Computed values

We ran r²SCAN on HSE06 geometries on a substitutional Cr impurity at the Mg site in MgO (charge +2, spin 1, about C2h symmetry, nucleus: Cr with 6 O at 1.92 to 1.99 Å, part of the defect and with the most spin) (remark: transition-metal guests' couplings missed their lab check; the orbital term is left out, and may be large; in a test radical the isotropic part was over 25% off the all-electron value) and found that its b(⁵³Cr) (hyperfine convention A∥ = a<sub>iso</sub> + 2b) is -12.3 MHz.